First-principles data

amorphous indium gallium zinc oxide with an atomic ratio of In:Ga:Zn = 2:1:1, Zn atom (neighbours O at 1.83, 1.87, 1.96 and 2.31 Å; nearest metal Zn at 2.80 Å; 2.4 Å from the defect) at interstitial H (charge +1; as a hydroxyl; nearest metals Zn at 2.4 Å, Ga at 2.5 Å, In at 2.7 Å, Zn at 2.8 Å and Ga at 3.1 Å) / LAK ΔSCF on r²SCAN geometries (remark: not checked against measurements; a learned potential made the glass; without the cell's charged background, about 0.2 eV higher per unit of positive charge) / core-level Zn 2p binding-energy shift (relative to its element's mean in the defect-free film): 0.20 eV
the sublimation 1/2 Al2(NiPr2)2H4(s) → AlC6H16N(g), molecular crystal, space group C2/c, 2 formula units per primitive cell / r²SCAN+rVV10//rev-vdW-DF2 (remark: the same calculation in rev-vdW-DF2 missed its lab check on differences between like compounds) / static sublimation energy (no vibrations): 161.1 kJ/mol / sublimation enthalpy at 298 K: 154.3 kJ/mol